Simulation summary

the (22-41) twin boundary in WC-type TaN by r²SCAN (remark: not checked against measurements) -> GBE (grain boundary energy) 3.107 J/m2, ΔV/A 0.35 angstrom
[1-100] symmetric tilt grain boundary with (11-26) boundary plane in hcp Ti by PBEsol (remark: the same calculation in r2SCAN missed its lab check; a lower structure may exist; may depend on the cell's size) -> GBE (grain boundary energy) 0.700 J/m2
Σ29 (423)[11-2] symmetric tilt grain boundary in bcc Mo by PBEsol (remark: the same calculation in r2SCAN missed its lab check) -> GBE (grain boundary energy) 2.009 J/m2
Σ19 (116)[1-10] symmetric tilt grain boundary in diamond-cubic Si by PBEsol (remark: not checked against measurements; a lower structure may exist; may depend on the cell's size) -> GBE (grain boundary energy) 0.797 J/m2
symmetric tilt grain boundary (114)[1-10] of C11b-type WSi₂ by r²SCAN (remark: not checked against measurements) -> grain boundary energy (γgb) 2.038 J/m2, ΔV/A 0.17 angstrom
(011) twin interface in TiSi₂ (C54 structure), with a the shortest axis and c the longest by RPBE (remark: not checked against measurements) -> GBE (grain boundary energy) 0.303 J/m2
asymmetric 40.5° grain boundary (5 -14 3)/(-5 -13 6) (Σ23) in bcc Nb by RPBE (remark: not checked against measurements; may depend on the cell's size) -> grain boundary energy (γgb) 1.14 J/m2
(22-47)[1-100] STGB in hcp Ru by r²SCAN (remark: this method missed its lab check) -> grain boundary energy (γgb) 2.109 J/m2, ΔV/A 0.32 angstrom
Σ19 (116)[1-10] symmetric tilt grain boundary in rock-salt TiN by PBEsol (remark: not checked against measurements) -> GBE (grain boundary energy) 2.638 J/m2
[1-210] symmetric tilt grain boundary with (10-11) boundary plane in hcp Zr by RPBE (remark: the same calculation in r2SCAN missed its lab check; sensitive to the k-points) -> GBE (grain boundary energy) 0.106 J/m2
Cu (fcc) symmetric tilt GB (Σ83, plane (735), axis [11-2]) by RPBE (remark: the same calculation in r2SCAN missed its lab check) -> GBE (grain boundary energy) 0.806 J/m2
Σ51 (117)[1-10] symmetric tilt grain boundary in fluorite CoSi2 by PBEsol (remark: not checked against measurements; may include another fault beside the boundary; a lower structure may exist; may depend on the cell's size) -> GBE (grain boundary energy) 1.003 J/m2